Calculated properties

## Ba2SiSe4 (P2_1/m), vanadium atom occupying a Si lattice site
r2SCAN+rVV10 with HSE06 band edges results
emission FWHM at 300 K for hole capture in charge state -1: 0.38 eV

## hexagonal GdH3 (P-3c1), (0001) slab, outermost layer 3 H, subsurface H
r2SCAN results
calculated surface bandgap Eg: 0.30 eV

## Ca4LaO(BO3)3 (Cm), H_i
r2SCAN with HSE06 band edges results
(-/+) CTL above the VBM: 3.46 eV
(-/+) CTL below the CBM: 2.60 eV

## barium strontium oxide (Ba2SrO3) (P-3m1), (10-11) slab, outermost layer half a layer of O, subsurface Ba, O and Sr, from the bulk band edges
r2SCAN results
E_vac − E_CBM: 0.83 eV

## copper mercury indium sulfide (Cu2HgIn2S5) (Cm), V_Cu, 2a site at (0.19, 0, 0.19)
r2SCAN with HSE06 band edges results
(-/0) CTL above the VBM: 0.03 eV
(-/0) CTL below the CBM: 0.72 eV

## hafnium zirconium nitride (HfZrN2) (P6_3/mmc)
r2SCAN results
volume: 11.9 Å³ per atom

## YSc2In3Se6 (C2/m), (10-1) surface, ending in 2 Se over Se
r2SCAN+rVV10 results
tensile surface stress τ averaged over in-plane directions: 0.4 N/m

## L12 YPd3 (Pm-3m), (110) slab, outermost layer YPd, subsurface 2 Pd
r2SCAN results
vacuum work function: 3.19 eV

## tetragonal LaOF, Hf_La, at the allowed chemical potentials that minimize its formation energy
r2SCAN with HSE06 band edges results
E_f(q = +1, EF = E_VBM): -3.11 eV
E_f(q = 0, EF = E_VBM): 1.63 eV
E_f(q = -1, EF = E_VBM): 6.50 eV

## Ca2Bi2O2S3 (C2/m), (10-1) slab, outermost layer Ca, subsurface O
r2SCAN results
tensile surface stress τ averaged over in-plane directions: -0.3 N/m

## monoclinic HfO2, S_O, 4e site, x = 0.43, y = 0.17, z = 0.66, in the growth limit that most favours the defect
r2SCAN with HSE06 band edges results
remark: further charges may be stable
defect formation energy at mid-gap: 2.17 eV

## NbS4 (C2/c), Cl on S's site, site 8f at 0.01 0.15 0.02, in the growth that favours it most
r2SCAN+rVV10 with HSE06 band edges results
remark: further charges may be stable
defect formation energy at mid-gap: 0.66 eV

## Ba2PtHfO6 (Fm-3m), (110) surface, ending in half a plane of O over Ba2PtHfO2
r2SCAN results
surface energy: 1.67 J/m²

## bixbyite In2O3 (Ia-3), Ga on In's site next to N on O's site
PBE0 results
remark: the host may rearrange around Ga_In–N_O(+4)
pairing energy for Ga_In^0 + N_O^4+ -> (Ga_In-N_O)^4+ (positive if bound): 0.55 eV

## 4H-ZnS, (21-30) slab, outermost layer ZnS, subsurface Zn2S2, from the bulk band edges
r2SCAN results
E_vac − E_CBM: 3.60 eV
experiment: ZnS (phase not stated): electron affinity = 3.9 eV (300 K)

## diamond-cubic Si, diffusion of interstitial Zn, q = +2
RPA+ on HSE06's orbitals results
migration energy for three-dimensional diffusion: 0.42 eV

## barium platinum titanium oxide (Ba4PtTi2O10) (Cmce), La_Ba, Wyckoff site 8f, x = 0, y = 0.03, z = 0.36
r2SCAN with HSE06 band edges results
remark: further charges may be stable
emission FWHM at 300 K for hole capture in charge state -1: 0.66 eV

## Ca5Pd2In intermetallic (I4/mcm), (110) slab, outermost layer Ca4Pd2, subsurface Pd
r2SCAN results
vacuum work function: 2.96 eV

## K2AuSb (Cmcm), (310) surface, ending in half a plane of K over Sb, half a plane of K and 2 Au
r2SCAN+rVV10 results
tensile surface stress τ averaged over in-plane directions: 0.2 N/m

## CuInxSc1−xO2 (x = 0.9) (R-3m), chemically disordered alloy
HSE06 results
calculated band-gap energy: 1.87 eV

## alpha-Al2O3, La_Al-V_O pair
HSE06 results
remark: a lower state of La_Al–v_O(+3) may be missing
pairing energy for Fermi energy at the valence band edge (positive if bound): 1.67 eV

## rock-salt CaSe (Fm-3m), (210) slab, outermost layer half a layer of CaSe, subsurface CaSe
r2SCAN+rVV10 results
surface energy: 0.86 J/m²

## rhenium iodide (ReI3) (P2_1/m), V_I, 4f site at (0.15, 0.59, 0.98)
r2SCAN+rVV10 with HSE06 band edges results
N_unpaired (q = +1): 0.00
N_unpaired (q = 0): 1

## Rb2Se3 (Cmc21), (010) surface, ending in Rb over Rb and 2 Se
r2SCAN+rVV10 results
surface energy: 0.33 J/m²